First-principles data

With G₀W₀@r2SCAN, we obtain for Lu2TiO5 in Cmcm (start: r²SCAN) a least direct gap by G0W0 from r2SCAN of 5.41 eV and an excess of the least direct gap over the band gap by G0W0 from r2SCAN of 0.08 eV.
Calculations on the (1 1 -1) facet of Zn2Si2As3P in C2 with HSE06, as a correction to r2SCAN+rVV10 (remark: about 0.3 eV less on a face of like energy) yield an ionisation energy by HSE06 of 5.50 eV and an electron affinity by HSE06 of 3.73 eV.
Calculations on NaHo9Si6O26 in P3 with r2SCAN (remark: 4f levels left out) yield a theoretical band gap of 5.2 eV.
With G0W0 with spin-orbit coupling, we obtain for β-hafnium molybdate a theoretical band gap of 4.8 eV.
Calculations on ZrNF (zirconium nitride fluoride) in Pmmn with HSE06 yield a theoretical least direct gap of 3.12 eV and a theoretical band gap with spin-orbit coupling of 3.08 eV.
Calculations on Ca2TiPt7As3 in I-4m2 with r2SCAN yield a formation energy of -0.9 eV per atom.
With r2SCAN+U+rVV10, we obtain for SrNi2(AsO4)2 in R-3 a formation energy of -1.8 eV per atom.
With a learned potential, on slabs that it relaxed and DFT didn't, we obtain for Y4C5 in Pbam a mean surface energy of the equilibrium shape, from slabs that a learned potential relaxed and DFT didn't of 1.41 J/m², a share of the equilibrium shape on its main form of face, from slabs that a learned potential relaxed and DFT didn't of 34 %, a flatness of the equilibrium shape, from slabs that a learned potential relaxed and DFT didn't of 1.29, an elongation of the equilibrium shape, from slabs that a learned potential relaxed and DFT didn't of 1.12 and a sphericity of the equilibrium shape, from slabs that a learned potential relaxed and DFT didn't of 0.92.